| Formula | Space group | Theory | Result |
|---|---|---|---|
| CaSi(BO3)2 | R-3 | DFT-r2SCAN | net moment 0.0 μB per atom |
| PbLa2S4 | #122 | DFT-r2SCAN | density 5.95 g/cm³; energy above competing phases 14 meV/atom; cohesive energy 5.19 eV/atom |